DFT results

[ωB97M-V/SMD//B3LYP-D4] the first intermediate in the aqueous cleavage of the Hf-N bond of HfF3-NHHf(OH)3 (a cluster model of the oxidised surface of a nitride of Hf) by H2O2 (keeping its O-O bond), 3 further explicit waters, etchant at 1 mol/L, a path on which the metal first binds the new group; at this point: with the bond whole and a new group other than water on the metal: Wiberg index of the scissile Hf–N bond to the leaving group = 0.44, charge of the central Hf in Knizia's intrinsic atomic orbital scheme = 1.84 e, IAO-derived partial atomic charge on the N being displaced = -0.98 e
[ωB97M-V/SMD//B3LYP-D4] fourth intermediate in the aqueous cleavage of the Hf-N bond of Hf(NH2)3-NHHf(NH2)3 (a cluster model of a nitrogen-rich nitride of Hf) by HF2⁻, 3 further explicit waters, etchant at 1 mol/L, a path on which the metal first binds the new group; at this point: with the bond whole and a new group other than water on the metal: Wiberg index of the scissile Hf–N bond to the leaving group = 0.47, charge of the central Hf in Knizia's intrinsic atomic orbital scheme = 1.67 e, IAO-derived partial atomic charge on the N being displaced = -0.94 e